First-principles data

## amorphous HfO2–largely disordered BeW interface, interfacial oxygen 2 nm⁻²
r2SCAN with HSE06 band edges results
remark: a learned potential made the glass; doubtful
hole barrier height: 4.002 eV

## amorphous ZrO2–largely disordered Tl3Ni interface
r2SCAN with HSE06 band edges results
remark: a learned potential made the glass; doubtful
hole barrier height: 4.038 eV

## MoW on amorphous HfO2
r2SCAN with HSE06 band edges results
remark: a learned potential made the glass; doubtful
hole barrier height: 3.975 eV

## amorphous ZrO2–Ti3Pb interface
r2SCAN with HSE06 band edges results
remark: a learned potential made the glass; doubtful
hole barrier height: 4.152 eV